Calculations on Y2Fe2Rh2IrB4 (Fmmm) with DFT-r2SCAN yield a plasma frequency of 2.46 eV, an rms Fermi velocity ⟨v_F²⟩^(1/2) of 2.82 ×10⁵ m/s, an interconnect figure of merit ρλ of 26.2 ×10⁻¹⁶ Ω m², a ħω_p,min of 2.09 eV, a ħω_p (max) of 3.01 eV and a figure of merit ρλ along the optimal transport axis of 16.9 ×10⁻¹⁶ Ω m².

Calculations on C7H15BF3N3O3S (P-1) with r2SCAN+rVV10 yield an electron occupation of the 2p subshell per fluorine atom of 5.1 and a normalized first moment of the occupied F 2p projected density of states about the VBM of -5.71 eV.

Calculations on Au5Bi4 (I4/mmm) with DFT-r2SCAN yield an electron occupation of the 5d subshell per gold atom of 9.7, an Au 5d-band center vs. EF (occupied states) of -4.50 eV, an electron occupation of the 6s subshell per bismuth atom of 1.9, a Bi 6s-band center vs. EF (occupied states) of -11.04 eV, an electron occupation of the 6p subshell per bismuth atom of 3.2 and a Bi 6p-band center vs. EF (occupied states) of -3.43 eV.

Calculations on LiAcPt2Ge2 (P-3m1) with DFT-r2SCAN yield an imaginary dielectric function ε2 (interband only) at 0.5 eV of 32, an imaginary dielectric function ε2 (interband only) at 0.75 eV of 21, an imaginary dielectric function ε2 (interband only) at 1 eV of 23, an imaginary dielectric function ε2 (interband only) at 1.25 eV of 16, an imaginary dielectric function ε2 (interband only) at 1.5 eV of 12 and an imaginary dielectric function ε2 (interband only) at 2 eV of 14.

With r2SCAN+rVV10, we obtain for C3S2Cl4 (P21/c) a calculated smallest valence-to-conduction band separation at the same k-point of 1.92 eV.

With r2SCAN+rVV10, we obtain for C7H6MnN4O2 (P21/c) a conduction-band effective mass at 2° from the a axis of 1.9 m_0, an electron mass 2° off the ab-plane normal of 3.6 m_0 and a b-axis electron effective mass of 20 m_0.

With DFT-HSE06, we obtain for LaPaN2Se (I4mm) a calculated smallest valence-to-conduction band separation at the same k-point of 2.54 eV, a calculated Eg (with SOC) of 2.37 eV and a calculated min. direct gap (incl. SOC) of 2.37 eV.

Calculations on Y5Sc4Pd4 (I4/m) with DFT-r2SCAN yield a relative change in magnetic moment per unit volumetric strain, (dM/M)/(dV/V) of -0.02 and a bulk modulus of 66.0 GPa.

With DFT-r2SCAN, we obtain for K4Ge9O20 (I41/a) a shortest Ge–O distance of 1.74 Å and a shortest K–O distance of 2.64 Å.

With DFT-r2SCAN, we obtain for NbV2C (Cmcm) an abs. cross section per particle volume (small sphere in water, 400–700 nm) of 9.9 μm²/μm³ and an abs. cross section per particle volume (small sphere in water, 700–1350 nm) of 4.0 μm²/μm³.

Calculations on La2RhGa8 (P4/mmm) with DFT-r2SCAN yield a lanthanum 5d density of states at the Fermi energy per eV per lanthanum atom of 0.41, a lanthanum 4f density of states at the Fermi energy per eV per lanthanum atom of 0.11, a rhodium 4d density of states at the Fermi energy per eV per rhodium atom of 0.30, a gallium 4s density of states at the Fermi energy per eV per gallium atom of 0.056 and a gallium 4p density of states at the Fermi energy per eV per gallium atom of 0.24.

With DFT-r2SCAN, we obtain for pyrochlore Yb2Ru2O7 a calculated Eg (with SOC) of 0.00 eV.

Calculations on BiSnO2F (P21/m) with DFT-r2SCAN yield a density of states effective mass for electrons of 1.1 m_0, an effective DOS Nc (T = 300 K) of 2.8e+19 cm⁻³, an energy difference between the first and second conduction bands of 0.84 eV, a mh of 1.4 m_0, a mdh* of 1.6 m_0 and a NV (300 K) of 4.9e+19 cm⁻³.

Calculations on CsCdPdF6 (Imma) with r2SCAN shifted to the HSE06 gap yield a calculated E_onset − Eg of 0.25 eV, an energy at which direct absorption first reaches 10 per micrometre of 2.84 eV, a 589 nm absorption coefficient due to k-conserving transitions of 0.00 per μm and a photovoltaic efficiency limit of a 0.5 μm film from direct optical transitions of 9.5 %.

Calculations on C9H4S4 (C2/c) with r2SCAN+rVV10 shifted to the HSE06 gap yield a static refractive index n(0) of 2.14, an electronic dielectric constant of 4.58, a n at 589 nm of 2.32, a long-wavelength Δn of 0.490, a Δn at 589 nm of 0.657 and an energy at which direct absorption first reaches 1 per micrometre of 2.71 eV.

Calculations on HfCu4Zn5 (P4/mmm) with DFT-r2SCAN yield an average Bader volume of Hf of 16.2 Å3, an average Bader volume of Cu of 12.9 Å3 and an average Bader volume of Zn of 13.4 Å3.